DFT results

NaUSiO5 [C2/c]
functional: r2SCAN+U
electron effective mass m*: 3.80 m_e

orthorhombic sodium lithium silver chloride NaLiAg₂Cl₄ [No. 31]
functional: r2SCAN+rVV10
electron effective mass m*: 0.33 m_e

trigonal radium zinc niobium oxide Ra₃ZnNb₂O₉ [No. 164]
functional: DFT (r2SCAN)
electron effective mass m*: 1.30 m_e

monoclinic rubidium manganese chromium selenide Rb₂MnCr₂Se₆ [No. 12]
functional: r2SCAN+rVV10
electron effective mass m*: 1.00 m_e